Simulation summary

Calculations on monoclinic O3 Pd1 S1 [P21/m, #11] with vdW-DF3-opt2 yield a calculated electronic band gap of 1.40 eV.